V3PN (space group Cmcm), (101) top surface, current along [10-1], single crystal with fully diffuse surfaces; r²SCAN + a Boltzmann size-effect model (remark: not checked against measurements; its bulk resistivity comes from a calculation that missed its lab check; the mean free path is too short for Boltzmann transport to be reliable); resistivity at 295 K for a film thickness of 5 nm 62.2 μΩ cm; resistivity at 295 K for a film thickness of 10 nm 57.1 μΩ cm; resistivity at 295 K for a film thickness of 20 nm 54.7 μΩ cm
Ti2AlN (space group P63/mmc), (10-11) top surface, current along [-12-10], single crystal with fully diffuse surfaces; r²SCAN + a Boltzmann size-effect model (remark: not checked against measurements; its bulk resistivity comes from a calculation that missed its lab check); resistivity at 295 K for a film thickness of 5 nm 28.9 μΩ cm; resistivity at 295 K for a film thickness of 10 nm 22.5 μΩ cm; resistivity at 295 K for a film thickness of 20 nm 19.0 μΩ cm
YNi4B (space group P6/mmm), (10-11) top surface, current in that plane and perpendicular to [-12-10], single crystal with fully diffuse surfaces; r²SCAN + a Boltzmann size-effect model (remark: not checked against measurements; its bulk resistivity comes from a calculation that missed its lab check); resistivity at 295 K for a film thickness of 5 nm 34.8 μΩ cm; resistivity at 295 K for a film thickness of 10 nm 24.9 μΩ cm; resistivity at 295 K for a film thickness of 20 nm 19.7 μΩ cm
6R-CaSi2 (space group R-3m), (11-20) top surface, current along [1-100], single crystal with fully diffuse surfaces; r²SCAN + a Boltzmann size-effect model (remark: not checked against measurements; its bulk resistivity comes from a calculation that missed its lab check); resistivity at 295 K for a film thickness of 5 nm 61.8 μΩ cm; resistivity at 295 K for a film thickness of 10 nm 45.6 μΩ cm; resistivity at 295 K for a film thickness of 20 nm 36.4 μΩ cm
L10 GaTi, orientation-averaged, single crystal, diffuse surface scattering (p = 0); PBEsol + a Boltzmann size-effect model (remark: not checked against measurements; its bulk resistivity comes from a calculation that missed its lab check); resistivity at 295 K for a film thickness of 5 nm 27.4 μΩ cm; resistivity at 295 K for a film thickness of 10 nm 22.1 μΩ cm; resistivity at 295 K for a film thickness of 20 nm 19.3 μΩ cm; resistivity at 295 K for a film thickness of 50 nm 17.7 μΩ cm
Rh-Be compound RhBe (space group Pm-3m, no. 221), (001) surface orientation, [100] transport direction, no grain boundaries, purely diffuse surface scattering; r²SCAN + a Boltzmann size-effect model (remark: not checked against measurements; its bulk resistivity comes from a calculation that missed its lab check); resistivity at 295 K for a film thickness of 5 nm 11.0 μΩ cm; resistivity at 295 K for a film thickness of 10 nm 8.51 μΩ cm; resistivity at 295 K for a film thickness of 20 nm 7.19 μΩ cm
Al-Re compound Al6Re (space group Cmcm, no. 63), (001) surface orientation, [110] transport direction, no grain boundaries, purely diffuse surface scattering; r²SCAN + a Boltzmann size-effect model (remark: not checked against measurements; its bulk resistivity comes from a calculation that missed its lab check); resistivity at 295 K for a film thickness of 5 nm 121 μΩ cm; resistivity at 295 K for a film thickness of 10 nm 91.9 μΩ cm; resistivity at 295 K for a film thickness of 20 nm 77.6 μΩ cm
hexagonal Laves phase Ru2Sc, single-crystalline, (0001) top surface, in-plane current with I ⟂ [11-20], specularity parameter p = 0 at all surfaces; r²SCAN + a Boltzmann size-effect model (remark: not checked against measurements; its bulk resistivity comes from a calculation that missed its lab check); resistivity at 295 K for a film thickness of 5 nm 85.4 μΩ cm; resistivity at 295 K for a film thickness of 10 nm 79.5 μΩ cm; resistivity at 295 K for a film thickness of 20 nm 76.8 μΩ cm
Li-Ag-Al compound Li2AgAl (space group F-43m, no. 216), (111) surface orientation, [10-1] transport direction, no grain boundaries, purely diffuse surface scattering; r²SCAN + a Boltzmann size-effect model (remark: not checked against measurements; its bulk resistivity comes from a calculation that missed its lab check); resistivity at 295 K for a film thickness of 5 nm 15.7 μΩ cm; resistivity at 295 K for a film thickness of 10 nm 11.2 μΩ cm; resistivity at 295 K for a film thickness of 20 nm 8.78 μΩ cm
Li2AgIn (space group F-43m), (110) top surface, current in that plane and perpendicular to [1-10], single crystal with fully diffuse surfaces; r²SCAN + a Boltzmann size-effect model (remark: not checked against measurements; its bulk resistivity comes from a calculation that missed its lab check); resistivity at 295 K for a film thickness of 5 nm 15.9 μΩ cm; resistivity at 295 K for a film thickness of 10 nm 12.2 μΩ cm; resistivity at 295 K for a film thickness of 20 nm 10.1 μΩ cm
h-RuHfP, single-crystalline, (10-10) top surface, in-plane current with I ⟂ [0001], specularity parameter p = 0 at all surfaces; PBEsol + a Boltzmann size-effect model (remark: not checked against measurements; its bulk resistivity comes from a calculation that missed its lab check; the lattice has imaginary phonons at 295 K in one or more functionals; the mean free path is too short for Boltzmann transport to be reliable); resistivity at 295 K for a film thickness of 5 nm 452 μΩ cm; resistivity at 295 K for a film thickness of 10 nm 437 μΩ cm; resistivity at 295 K for a film thickness of 20 nm 430 μΩ cm
D022-Ga3Ti, (110) surface orientation, [1-11] transport direction, no grain boundaries, purely diffuse surface scattering; r²SCAN + a Boltzmann size-effect model (remark: not checked against measurements; its bulk resistivity comes from a calculation that missed its lab check); resistivity at 295 K for a film thickness of 5 nm 22.7 μΩ cm; resistivity at 295 K for a film thickness of 10 nm 17.7 μΩ cm; resistivity at 295 K for a film thickness of 20 nm 15.0 μΩ cm
iridium oxide (IrO2) (space group P4_2/mnm, no. 136), single-crystalline, (001) top surface, in-plane current with I ⟂ [100], specularity parameter p = 0 at all surfaces; r²SCAN + a Boltzmann size-effect model (remark: not checked against measurements; its bulk resistivity comes from a calculation that missed its lab check); resistivity at 295 K for a film thickness of 5 nm 14.4 μΩ cm; resistivity at 295 K for a film thickness of 10 nm 10.8 μΩ cm; resistivity at 295 K for a film thickness of 20 nm 8.87 μΩ cm
Ni2ZnGe (space group Fm-3m), averaged over orientations, single crystal with fully diffuse surfaces; RPBE + a Boltzmann size-effect model (remark: not checked against measurements; its bulk resistivity comes from a calculation that missed its lab check); resistivity at 295 K for a film thickness of 5 nm 39.0 μΩ cm; resistivity at 295 K for a film thickness of 10 nm 34.9 μΩ cm; resistivity at 295 K for a film thickness of 20 nm 32.9 μΩ cm; resistivity at 295 K for a film thickness of 50 nm 31.8 μΩ cm
nickel boride (Ni2B) (space group I4/mcm, no. 140), single-crystalline, (101) top surface, in-plane current with I ⟂ [11-1], specularity parameter p = 0 at all surfaces; r²SCAN + a Boltzmann size-effect model (remark: not checked against measurements; its bulk resistivity comes from a calculation that missed its lab check); resistivity at 295 K for a film thickness of 5 nm 16.8 μΩ cm; resistivity at 295 K for a film thickness of 10 nm 13.0 μΩ cm; resistivity at 295 K for a film thickness of 20 nm 11.0 μΩ cm
auricupride (AuCu3), (110) surface orientation, [001] transport direction, no grain boundaries, purely diffuse surface scattering; r²SCAN + a Boltzmann size-effect model (remark: not checked against measurements; its bulk resistivity comes from a calculation that missed its lab check); resistivity at 295 K for a film thickness of 5 nm 10.9 μΩ cm; resistivity at 295 K for a film thickness of 10 nm 7.31 μΩ cm; resistivity at 295 K for a film thickness of 20 nm 5.27 μΩ cm
CuAu-type InMg, single-crystalline, (001) top surface, in-plane current with I ⟂ [100], specularity parameter p = 0 at all surfaces; r²SCAN + a Boltzmann size-effect model (remark: not checked against measurements; its bulk resistivity comes from a calculation that missed its lab check); resistivity at 295 K for a film thickness of 5 nm 10.3 μΩ cm; resistivity at 295 K for a film thickness of 10 nm 7.72 μΩ cm; resistivity at 295 K for a film thickness of 20 nm 6.36 μΩ cm
bcc Mo, (110) surface orientation, [1-11] transport direction, no grain boundaries, purely diffuse surface scattering; r²SCAN + a Boltzmann size-effect model; resistivity at 295 K for a film thickness of 5 nm 9.69 μΩ cm; resistivity at 295 K for a film thickness of 10 nm 7.79 μΩ cm; resistivity at 295 K for a film thickness of 20 nm 6.60 μΩ cm
TiAl3-type Ga3Hf, single-crystalline, (001) top surface, in-plane current with I ⟂ [100], specularity parameter p = 0 at all surfaces; r²SCAN + a Boltzmann size-effect model (remark: not checked against measurements; its bulk resistivity comes from a calculation that missed its lab check); resistivity at 295 K for a film thickness of 5 nm 21.3 μΩ cm; resistivity at 295 K for a film thickness of 10 nm 16.5 μΩ cm; resistivity at 295 K for a film thickness of 20 nm 13.8 μΩ cm
gamma2′-CdAu, (100) surface orientation, [010] transport direction, no grain boundaries, purely diffuse surface scattering; r²SCAN + a Boltzmann size-effect model (remark: not checked against measurements; its bulk resistivity comes from a calculation that missed its lab check); resistivity at 295 K for a film thickness of 5 nm 15.1 μΩ cm; resistivity at 295 K for a film thickness of 10 nm 12.2 μΩ cm; resistivity at 295 K for a film thickness of 20 nm 10.3 μΩ cm
L12 Cu3Pd (space group Pm-3m, no. 221), (110) surface orientation, [001] transport direction, no grain boundaries, purely diffuse surface scattering; r²SCAN + a Boltzmann size-effect model (remark: not checked against measurements; its bulk resistivity comes from a calculation that missed its lab check); resistivity at 295 K for a film thickness of 5 nm 11.2 μΩ cm; resistivity at 295 K for a film thickness of 10 nm 7.13 μΩ cm; resistivity at 295 K for a film thickness of 20 nm 4.92 μΩ cm
Mg2Cu (space group Fddd), (010) top surface, current in that plane and perpendicular to [100], single crystal with fully diffuse surfaces, with a the shortest axis and c the longest; r²SCAN + a Boltzmann size-effect model (remark: not checked against measurements; its bulk resistivity comes from a calculation that missed its lab check); resistivity at 295 K for a film thickness of 5 nm 23.3 μΩ cm; resistivity at 295 K for a film thickness of 10 nm 16.3 μΩ cm; resistivity at 295 K for a film thickness of 20 nm 12.1 μΩ cm
yttrium nickel silicide (YNi2Si2) (space group I4/mmm, no. 139), orientation-averaged, single crystal, diffuse surface scattering (p = 0); r²SCAN with spin–orbit coupling + a Boltzmann size-effect model (remark: not checked against measurements; its bulk resistivity comes from a calculation that missed its lab check); resistivity at 295 K for a film thickness of 5 nm 29.2 μΩ cm; resistivity at 295 K for a film thickness of 10 nm 23.6 μΩ cm; resistivity at 295 K for a film thickness of 20 nm 20.7 μΩ cm; resistivity at 295 K for a film thickness of 50 nm 19.0 μΩ cm
CsCl-type RhMg (space group Pm-3m, no. 221), (110) surface orientation, [001] transport direction, no grain boundaries, purely diffuse surface scattering; r²SCAN + a Boltzmann size-effect model (remark: not checked against measurements; its bulk resistivity comes from a calculation that missed its lab check); resistivity at 295 K for a film thickness of 5 nm 9.25 μΩ cm; resistivity at 295 K for a film thickness of 10 nm 6.99 μΩ cm; resistivity at 295 K for a film thickness of 20 nm 5.67 μΩ cm
rock-salt LuS (space group Fm-3m), (110) top surface, current in that plane and perpendicular to [1-10], single crystal with fully diffuse surfaces; r²SCAN + a Boltzmann size-effect model (remark: not checked against measurements; its bulk resistivity comes from a calculation that missed its lab check; the phonons aren't converged); resistivity at 295 K for a film thickness of 5 nm 33.0 μΩ cm; resistivity at 295 K for a film thickness of 10 nm 29.4 μΩ cm; resistivity at 295 K for a film thickness of 20 nm 27.7 μΩ cm
θ-Al2Cu, (111) surface orientation, [10-1] transport direction, no grain boundaries, purely diffuse surface scattering; r²SCAN + a Boltzmann size-effect model (remark: not checked against measurements; its bulk resistivity comes from a calculation that missed its lab check); resistivity at 295 K for a film thickness of 5 nm 12.7 μΩ cm; resistivity at 295 K for a film thickness of 10 nm 9.12 μΩ cm; resistivity at 295 K for a film thickness of 20 nm 7.21 μΩ cm
lanthanum palladium silicide (LaPd2Si2) (space group I4/mmm, no. 139), (100) surface orientation, [010] transport direction, no grain boundaries, purely diffuse surface scattering; r²SCAN + a Boltzmann size-effect model (remark: not checked against measurements; its bulk resistivity comes from a calculation that missed its lab check); resistivity at 295 K for a film thickness of 5 nm 40.1 μΩ cm; resistivity at 295 K for a film thickness of 10 nm 32.4 μΩ cm; resistivity at 295 K for a film thickness of 20 nm 28.5 μΩ cm
hcp Re (space group P6_3/mmc, no. 194), orientation-averaged, single crystal, diffuse surface scattering (p = 0); RPBE + a Boltzmann size-effect model (remark: the lattice has imaginary phonons at 295 K in one or more functionals); resistivity at 295 K for a film thickness of 5 nm 21.7 μΩ cm; resistivity at 295 K for a film thickness of 10 nm 18.3 μΩ cm; resistivity at 295 K for a film thickness of 20 nm 16.6 μΩ cm; resistivity at 295 K for a film thickness of 50 nm 15.6 μΩ cm
Ag-Au-Zn compound AgAuZn2 (space group Fm-3m, no. 225), single-crystalline, (111) top surface, in-plane current with I ⟂ [10-1], specularity parameter p = 0 at all surfaces; r²SCAN + a Boltzmann size-effect model (remark: not checked against measurements; its bulk resistivity comes from a calculation that missed its lab check); resistivity at 295 K for a film thickness of 5 nm 15.2 μΩ cm; resistivity at 295 K for a film thickness of 10 nm 10.9 μΩ cm; resistivity at 295 K for a film thickness of 20 nm 8.58 μΩ cm
Lu-Pd-Al compound LuPdAl (space group P-62m, no. 189), (10-11) surface orientation, [-12-10] transport direction, no grain boundaries, purely diffuse surface scattering; PBEsol + a Boltzmann size-effect model (remark: not checked against measurements; its bulk resistivity comes from a calculation that missed its lab check; the lattice has imaginary phonons at 295 K in one or more functionals); resistivity at 295 K for a film thickness of 5 nm 54.7 μΩ cm; resistivity at 295 K for a film thickness of 10 nm 46.7 μΩ cm; resistivity at 295 K for a film thickness of 20 nm 42.6 μΩ cm
molybdenum cobalt boride (Mo2CoB2) (space group Immm, no. 71), single-crystalline, (011) top surface, in-plane current with I ⟂ [100], specularity parameter p = 0 at all surfaces; r²SCAN + a Boltzmann size-effect model (remark: not checked against measurements; its bulk resistivity comes from a calculation that missed its lab check); resistivity at 295 K for a film thickness of 5 nm 36.1 μΩ cm; resistivity at 295 K for a film thickness of 10 nm 29.9 μΩ cm; resistivity at 295 K for a film thickness of 20 nm 26.6 μΩ cm
strontium silver germanide (SrAg2Ge2) (space group I4/mmm, no. 139), single-crystalline, (101) top surface, in-plane current with I ⟂ [010], specularity parameter p = 0 at all surfaces; r²SCAN + a Boltzmann size-effect model (remark: not checked against measurements; its bulk resistivity comes from a calculation that missed its lab check); resistivity at 295 K for a film thickness of 5 nm 21.2 μΩ cm; resistivity at 295 K for a film thickness of 10 nm 15.9 μΩ cm; resistivity at 295 K for a film thickness of 20 nm 13.0 μΩ cm